DFT results

Crystal; Space group; Functional; Remark; Result; measured
MgO₄Sn₃; No. 99; rev-vdW-DF2; -; volume 17.9 Å³/atom; -
LaLiSe₂; No. 166; AM05; -; volume 25.5 Å³/atom; -
Ga2Te3; I41md; PBEsol; -; mean electron effective mass 0.33 m_e; Ga2Te3 (α, cubic, F-43m): electron mass 0.39 m_e
SnBiSbTe4; P21/m; rev-vdW-DF2; doubtful: the gap is so narrow that the bands may be inverted; hole mass (harmonic mean over directions) 0.071 m_e; -